bare tungsten(110), reaction MoF6 → MoF5* + F* at a full inhibitor layer of aniline (bound by aniline → C6H6N* + ½ H2; 2.0 per nm²), less one molecule per cell,, 1.48 nm² cell by rev-vdW-DF2//r2SCAN+rVV10 (remark: not checked against measurements; other bonds change too) -> reaction energy (from the separated reactants to the adsorbed products) -4.96 eV
surface decomposition of NH<sub>3</sub>* to NH<sub>2</sub>* + H* on the Si termination of TiSi<sub>2</sub>(111) in the C54 phase by r2SCAN+rVV10//rev-vdW-DF2 (remark: not checked against measurements) -> reaction energy (each species adsorbed separately) -0.38 eV
methyl-terminated OSG (SiCOH) with Me/Si = 1.0 (Si<sub>22</sub>C<sub>22</sub>O<sub>33</sub>H<sub>66</sub> cell), reaction Si-O + H2O → Si-OH + H-O of one molecule with one Si-O bond, at one 1.62 Å bond picked as typical, with the attacked Si bonded to 3 O and 1 C, and the leaving O to 2 Si at an angle of 168° to the bond by r2SCAN on r2SCAN+rVV10 geometries (remark: the same calculation in r2SCAN+rVV10 missed its lab check on reaction energies; the glass is a bond-switching model) -> reaction energy (from the free gas and the empty glass, negative if favourable) 0.00 eV
reaction Ir(cyclo[CCH2CH2CHCHCH2CH2CH])(EtCp)* → Ir(EtCp)* + cyclo[CCH2CH2CHCHCH2CH2CH]* on Ir(111) by r2SCAN+rVV10//rev-vdW-DF2 (remark: this method puts whole depositions too far uphill) -> reaction energy (each species adsorbed separately) 0.00 eV
amorphous SiO<sub>2</sub> with 4.1×10¹⁴ OH/cm², reaction O-H* + MoO2Cl2 → O-MoO2Cl* + HCl at a full inhibitor layer of butylphosphonic acid (bound by BuPO3H2 + OH* → PC4H10O3* + H2O; 3.4 per nm²), 1.45 nm² cell by rev-vdW-DF2//r2SCAN+rVV10 (remark: not checked against measurements; one patch of a glass that a learned potential made; the separated products may be too high; the slab has a lower form) -> reaction energy (from the separated reactants to the separated products) 1.05 eV
bare molybdenum(110), reaction [C5H13O2Si]* + Mo(CO)6 → [C5H13O2Si]Mo(CO)5* + CO at a full inhibitor layer of trimethoxy(propyl)silane (bound by Si(nPr)(OMe)3 → SiC5H13O2* + CH2O* + ½ H2; 2.0 per nm²), 1.54 nm² cell by rev-vdW-DF2//r2SCAN+rVV10 (remark: not checked against measurements) -> reaction energy (from the separated reactants to the adsorbed products) -0.83 eV, reaction energy (from the separated reactants to the separated products) 1.05 eV
bare TiN(100), reaction SiMe3Cl → SiC3H9* + Cl* (SiMe3Cl = chlorotrimethylsilane), 1.16 nm² cell by optB88-vdW//r2SCAN+rVV10 (remark: not checked against measurements) -> reaction energy (from the separated reactants to the adsorbed products, with the surface annealed) -1.28 eV
Si<sub>0.5</sub>Ge<sub>0.5</sub>(100)-(2×1), with one F on each dimer atom, etch step (*Ge)2(*SiF)GeF + F(g) → (*Ge)(*SiF)GeF2 + *Ge• (F• breaking the Ge-Ge back bond), 1.22 nm² cell by rev-vdW-DF2//r2SCAN+rVV10 (remark: not checked against measurements; its electronic state is in doubt; one random arrangement of the alloy) -> reaction energy (from the separated reactants to the product) -3.36 eV
CH₂C(O)CHCC(C)CC* dissociation to CHC(O)CHCC(C)CC* + H* at the (10-11) surface of ruthenium by RPBE//rev-vdW-DF2 (remark: not checked against measurements) -> reaction energy (each species adsorbed separately) -0.04 eV
*MoOCl<sub>2</sub> → *MoCl<sub>2</sub> + *O on Mo<sub>3</sub>Si(110) (Si-terminated) by r2SCAN+rVV10//rev-vdW-DF2 (remark: this method puts whole depositions too far uphill) -> reaction energy (each species adsorbed separately) 0.09 eV
the reaction SiCH3* + H* → CH4* + Si* on Ni-terminated δ-Ni2Si(100) (axes b < a < c) by optB88-vdW//rev-vdW-DF2 (remark: not checked against measurements; the surface itself rearranges) -> reaction energy (each species adsorbed separately) 0.05 eV
otherwise H-covered 4H-SiC(000-1) with bilayer steps, reaction Br* + H* → HBr(g) (recombinative desorption) at an atom of a step's edge and the lower terrace's nearest (Si-Br and C-H), 2.62 nm² cell by rev-vdW-DF2//r2SCAN+rVV10 (remark: not checked against measurements; other bonds change too) -> reaction energy (to the separated products) 4.43 eV, reaction energy (to the adsorbed products, before desorption) 3.72 eV, desorption energy of the gaseous product 0.71 eV
amorphous Si3N4 with 4.3 NH2 and 4.3 NH per nm², reaction [C2H3O2]* + Hf(MeCp)2Me(OMe) → Me* + [C2H3O2]Hf(MeCp)2(OMe) (Hf(MeCp)2Me(OMe) = methoxo(methyl)bis(methylcyclopentadienyl)hafnium) at a full inhibitor layer of acetic acid (bound by AcOH + NH2* → C2H3O2* + NH3; 4.3 per nm²), 1.16 nm² cell by ωB97M-V//r2SCAN+rVV10 (remark: not checked against measurements; its edge-sharing tetrahedra may be unusually reactive; one patch of a glass that a learned potential made; the slab has a lower form) -> reaction energy (from the separated reactants to the adsorbed products) -0.56 eV
Si(100)-(2×1):H with one H on each dimer atom, etch step F2(g) → 2 F (together on a further Si), with the surface's Si-Si and Si-H parted (the first reaction of F2 near the Si-Si dimer bond of (*Si)2(*SiH)SiF), 1.18 nm² cell by r2SCAN+rVV10 (remark: not checked against measurements; other bonds change too) -> reaction energy (from the separated reactants to the product) -7.51 eV
elementary step *SiOC(CH<sub>3</sub>)(CHC(CH<sub>3</sub>)(O)) → *acac + *Si over Rh(211), acac: acetylacetonate by optB88-vdW//rev-vdW-DF2 (remark: not checked against measurements) -> reaction energy (each species adsorbed separately) 0.28 eV
the reaction SiHCl3* → SiHCl2* + Cl* on Mo/Si-terminated tetragonal MoSi2(110) by r2SCAN+rVV10//rev-vdW-DF2 (remark: not checked against measurements) -> reaction energy (each species adsorbed separately) -0.12 eV
reaction Co(EtCp)* + H* → Co* + EtCpH* on Co(0001), EtCpH: 1-ethylcyclopentadiene by rev-vdW-DF2 (remark: this method puts whole depositions too far uphill) -> reaction energy (each species adsorbed separately) 0.81 eV
CHCHCHC(a) → CCHCHC(a) + H(a) on NiAl(110)-Al/Ni by r2SCAN+rVV10//rev-vdW-DF2 (remark: not checked against measurements) -> reaction energy (each species adsorbed separately) 0.20 eV
C2 dissociation (C2* → 2 C*) on the mixed Co/Si termination of CoSi<sub>2</sub>(110) by rev-vdW-DF2 (remark: not checked against measurements) -> reaction energy (each species adsorbed separately) 0.64 eV
CHCCHCCH dissociation into CHCCH and CHC on the Si-terminated (011) surface of PtSi (lattice axes b < a < c) by r2SCAN+rVV10//rev-vdW-DF2 (remark: not checked against measurements) -> reaction energy (each species adsorbed separately) 0.53 eV
AlN(0001) with a mixed 3:1 OH:H<sub>2</sub>O termination covering all outermost Al atoms, etch step *Al + *OH + HF(g) + NH3(g) → *Al-F + H2O(g) + NH3(g) (HF turning OH into H2O, with NH3 as the proton's relay), 1.00 nm² cell by rev-vdW-DF2//r2SCAN+rVV10 (remark: not checked against measurements; the polar slab has an unscreened field; the surface is metastable, as it has a lower form) -> reaction energy (from the separated reactants to the separated products, at the best site found) -0.49 eV
amorphous HfO<sub>2</sub> with 6.7×10¹⁴ OH/cm², reaction O-H* + HfCp(NMe2)3 → O-Hf(C5H5)(NMe2)2* + HNMe2 (HfCp(NMe2)3 = (cyclopentadienyl)tris(dimethylamido)hafnium) at a full inhibitor layer of benzenethiol (bound by PhSH + OH* → C6H5S* + H2O; 4.2 per nm²), 1.19 nm² cell by ωB97M-V//r2SCAN+rVV10 (remark: not checked against measurements; a surface atom is drawn up, over an unknown barrier; one patch of a glass that a learned potential made; the separated products may be too high) -> reaction energy (from the separated reactants to the separated products) 0.31 eV
reaction of adsorbed N,N'-diisopropylacetamidinate with adsorbed CH<sub>3</sub>CH<sub>2</sub>OH to give adsorbed N,N'-diisopropylacetamidine and adsorbed CH<sub>3</sub>CH<sub>2</sub>O on Cu(111), HiPr-amd: N,N'-diisopropylacetamidine, iPr-amd: N,N'-diisopropylacetamidinate by RPBE//rev-vdW-DF2 (remark: not checked against measurements) -> reaction energy (each species adsorbed separately) -0.35 eV
the reaction TiCl4* → TiCl3* + Cl* on Al-terminated γ-TiAl(110) by optB88-vdW//rev-vdW-DF2 (remark: this method puts whole depositions too far uphill) -> reaction energy (each species adsorbed separately) 0.48 eV